Computed values

[optB88-vdW] Al3Ni2V (space group P4/mmm): formation energy from the elements = -0.52 eV/atom
[SOGGA11] BaBiCaO6P (space group R3) (remark: doubtful: it includes the strain energy of another functional's geometry): formation energy from the elements = -1.65 eV/atom
[PET-OMat-S (machine-learned potential)] Sr4MgTe5 (space group I4/mmm): formation energy from the elements = -1.51 eV/atom
[DFT (r2SCAN)] Cu2MgSrZn2 (space group P-3m1): formation energy from the elements = -0.17 eV/atom